| crystal | case | theory | remark | ionisation energy change ΔIE from the bare film (bulk band-edge reference, two-face average) [eV] |
|---|---|---|---|---|
| free-standing (100) slab of polar orthorhombic (Pca21) Hf0.5Zr0.5O2 with 6 cation layers | polarization along the c axis, alternating Hf/Zr layers, coverage of 1 HF per 26 Å² on each surface | HSE06 on r2SCAN+rVV10 geometries | not checked against measurements; the bare film is only metastable; sensitive to the arrangement of H | 0.16 |
| free-standing (010) slab of polar orthorhombic (Pca21) ZrO2 with 2 cation layers | c-axis polarization, substitution of 2 F for one O on both sides of the slab (2 per side, cell area 27 Å²) | HSE06 on r2SCAN+rVV10 geometries | not checked against measurements; the bare film is only metastable; it may have no barrier to the lower form; only metastable | 2.88 |